## stepped Ag(100) surface with a single Ir adatom at a close-packed step
transition-state theory on RPBE with r²SCAN+rVV10's prefactor results
remark: the same calculation in r2SCAN+rVV10 missed its lab check on barriers; the adatom is metastable, as it's lower once it enters or rearranges the surface
rate per path of descending the step by a hop (25 °C): 3.6e-09 s⁻¹
rate per path of descending the step by a hop (100 °C): 6.2e-05 s⁻¹
rate per path of descending the step by a hop (250 °C): 4.2 s⁻¹
rate per path of descending the step by a hop (400 °C): 2000 s⁻¹

## stepped W(110) surface with a single Fe adatom at a close-packed step
transition-state theory on PBEsol with r²SCAN+rVV10's prefactor results
remark: the same calculation in r2SCAN+rVV10 missed its lab check on barriers
rate per path of descending the step by a hop (25 °C): 2.6e-07 s⁻¹
rate per path of descending the step by a hop (100 °C): 0.0018 s⁻¹
rate per path of descending the step by a hop (250 °C): 43 s⁻¹
rate per path of descending the step by a hop (400 °C): 11000 s⁻¹

## single Al adatom at an Ni-substituted B-type step of Al(111), with every second edge atom replaced by Ni
transition-state theory on RPBE with r²SCAN+rVV10's prefactor results
remark: the same calculation in r2SCAN+rVV10 missed its lab check on barriers; the adatom is metastable, as it's lower once it enters or rearranges the surface; probably depends on the cell's size; the clean slab's structure differs between functionals; the added element's arrangement is assumed; only a scale, as the barrier is under 3 kT
rate per path of descending the step by a hop (400 °C): 2.4e+11 s⁻¹

## one adsorbed palladium atom at a step with a triangular microfacet (B type) on the (111) surface of platinum
transition-state theory on PBEsol results
remark: the same calculation in r2SCAN+rVV10 missed its lab check on barriers
rate per path of descending the step by a hop (25 °C): 39 s⁻¹
rate per path of descending the step by a hop (100 °C): 5700 s⁻¹
rate per path of descending the step by a hop (250 °C): 1.7e+06 s⁻¹
rate per path of descending the step by a hop (400 °C): 3.9e+07 s⁻¹